{"compound": "Pd2Ni2SiGe3", "space_group": "Pm, No. 6", "system": "biaxially strained by +1% in the (001) plane", "method": "PBEsol", "longest center-to-vertex distance in the Pd coordination polyhedron [Å]": 2.982, "strain component in the direction normal to (001) [%]": -1.207}